formula, method, remark, result
reaction of Al(NH2)Cl2 with NH3 to form Al(NH2)2Cl and HCl in the gas phase, collision-limit rate theory on PBE0-D3(BJ)//ωB97X-D3(BJ), "the same calculation in ωB97M-V missed its lab check on rates; no saddle was found, and the real rate may be far lower; the pair may be trapped as a complex", "log10 of an upper bound on the rate constant in cm³ molecule⁻¹ s⁻¹ (100 °C, high-pressure limit) -18.9; log10 of an upper bound on the rate constant in cm³ molecule⁻¹ s⁻¹ (200 °C, high-pressure limit) -16.8; log10 of an upper bound on the rate constant in cm³ molecule⁻¹ s⁻¹ (300 °C, high-pressure limit) -15.4; log10 of an upper bound on the rate constant in cm³ molecule⁻¹ s⁻¹ (400 °C, high-pressure limit) -14.4"
ligand-exchange pathway from Al(C2H5)F2 + Zn(C2H5)2 to Al(C2H5)2F + Zn(C2H5)F in the gas phase, collision-limit rate theory on CCSD(T)//ωB97X-D3(BJ), "not checked against measurements; no saddle was found, and the real rate may be far lower; one step's saddle wasn't found in DFT", "log10 of an upper bound on the rate constant in cm³ molecule⁻¹ s⁻¹ (100 °C, high-pressure limit) -22.0; log10 of an upper bound on the rate constant in cm³ molecule⁻¹ s⁻¹ (200 °C, high-pressure limit) -19.3; log10 of an upper bound on the rate constant in cm³ molecule⁻¹ s⁻¹ (300 °C, high-pressure limit) -17.5; log10 of an upper bound on the rate constant in cm³ molecule⁻¹ s⁻¹ (400 °C, high-pressure limit) -16.3"
gas-phase silylation reaction ScBr3 + SiHCl3 → Sc(SiCl3)Br2 + HBr, collision-limit rate theory on ωB97M-V//ωB97X-D3(BJ), "not checked against measurements; no saddle was found, and the real rate may be far lower; an atom bridges the metal and another atom in the product", "log10 of an upper bound on the rate constant in cm³ molecule⁻¹ s⁻¹ (100 °C, high-pressure limit) -30.4; log10 of an upper bound on the rate constant in cm³ molecule⁻¹ s⁻¹ (200 °C, high-pressure limit) -26.1; log10 of an upper bound on the rate constant in cm³ molecule⁻¹ s⁻¹ (300 °C, high-pressure limit) -23.2; log10 of an upper bound on the rate constant in cm³ molecule⁻¹ s⁻¹ (400 °C, high-pressure limit) -21.3"
protolysis reaction InCl3(g) + (CH3)2NNH2(g) → In(CH3N(CH3)NH)Cl2(g) + HCl(g), collision-limit rate theory on CCSD(T)//ωB97X-D3(BJ), "the same calculation in ωB97M-V missed its lab check on rates; no saddle was found, and the real rate may be far lower; the pair may be trapped as a complex", "log10 of an upper bound on the rate constant in cm³ molecule⁻¹ s⁻¹ (100 °C, high-pressure limit) -20.5; log10 of an upper bound on the rate constant in cm³ molecule⁻¹ s⁻¹ (200 °C, high-pressure limit) -18.3; log10 of an upper bound on the rate constant in cm³ molecule⁻¹ s⁻¹ (300 °C, high-pressure limit) -16.9; log10 of an upper bound on the rate constant in cm³ molecule⁻¹ s⁻¹ (400 °C, high-pressure limit) -15.9"
reaction of NiCl2 with CH3CH2OH to form Ni(CH3CH2O)Cl and HCl in the gas phase, collision-limit rate theory on CCSD(T)//ωB97X-D3(BJ), "the same calculation in ωB97M-V missed its lab check on rates; no saddle was found, and the real rate may be far lower; a large T1 diagnostic", "log10 of an upper bound on the rate constant in cm³ molecule⁻¹ s⁻¹ (100 °C, high-pressure limit) -16.2; log10 of an upper bound on the rate constant in cm³ molecule⁻¹ s⁻¹ (200 °C, high-pressure limit) -14.7; log10 of an upper bound on the rate constant in cm³ molecule⁻¹ s⁻¹ (300 °C, high-pressure limit) -13.8; log10 of an upper bound on the rate constant in cm³ molecule⁻¹ s⁻¹ (400 °C, high-pressure limit) -13.1"
ligand-exchange pathway from RuHCl3 + AlH3 to RuH2Cl2 + AlH2Cl in the gas phase, collision theory for hard spheres 5 Å across, "not checked against measurements; no saddle was found, and the real rate may be far lower; needs a change of spin, so may be far slower; the pair may be trapped as a complex", "log10 of an upper bound on the rate constant in cm³ molecule⁻¹ s⁻¹ (100 °C, singlet path, high-pressure limit) -9.4; log10 of an upper bound on the rate constant in cm³ molecule⁻¹ s⁻¹ (200 °C, singlet path, high-pressure limit) -9.3; log10 of an upper bound on the rate constant in cm³ molecule⁻¹ s⁻¹ (300 °C, singlet path, high-pressure limit) -9.3; log10 of an upper bound on the rate constant in cm³ molecule⁻¹ s⁻¹ (400 °C, singlet path, high-pressure limit) -9.2"
ligand-exchange pathway from Ti(CH3)3Br + Al(CH3)3 to Ti(CH3)4 + Al(CH3)2Br in the gas phase, collision-limit rate theory on ωB97M-V//ωB97X-D3(BJ), "not checked against measurements; no saddle was found, and the real rate may be far lower", "log10 of an upper bound on the rate constant in cm³ molecule⁻¹ s⁻¹ (100 °C, high-pressure limit) -13.7; log10 of an upper bound on the rate constant in cm³ molecule⁻¹ s⁻¹ (200 °C, high-pressure limit) -12.8; log10 of an upper bound on the rate constant in cm³ molecule⁻¹ s⁻¹ (300 °C, high-pressure limit) -12.1; log10 of an upper bound on the rate constant in cm³ molecule⁻¹ s⁻¹ (400 °C, high-pressure limit) -11.7"
protolysis reaction InCl3(g) + HN(CH3)2(g) → In(N(CH3)2)Cl2(g) + HCl(g), collision-limit rate theory on ωB97M-V//ωB97X-D3(BJ), "this method missed its lab check on rates; no saddle was found, and the real rate may be far lower; the pair may be trapped as a complex", "log10 of an upper bound on the rate constant in cm³ molecule⁻¹ s⁻¹ (100 °C, high-pressure limit) -22.3; log10 of an upper bound on the rate constant in cm³ molecule⁻¹ s⁻¹ (200 °C, high-pressure limit) -19.8; log10 of an upper bound on the rate constant in cm³ molecule⁻¹ s⁻¹ (300 °C, high-pressure limit) -18.1; log10 of an upper bound on the rate constant in cm³ molecule⁻¹ s⁻¹ (400 °C, high-pressure limit) -16.9"